Simulation summary

B substituting for Si at the coincidence interface of tetragonal MoSi2(110) with TiN(001), most stable site, one solute atom per 1.06 nm², matched at 6:12 surface cells, rotated by 1.7°, TiN strained by 2.7% and -3.8% by r2SCAN meta-GGA (remark: an idealized interface, with no sites tried inside the TiN) → distance between the boron solute and its closest titanium neighbor 2.27 Å, distance between the boron solute and its closest molybdenum neighbor 2.30 Å, distance between the boron solute and its closest silicon neighbor 2.34 Å, Bader partial charge of the B impurity atom -0.88 e, Voronoi volume of the B solute 11.7 Å^3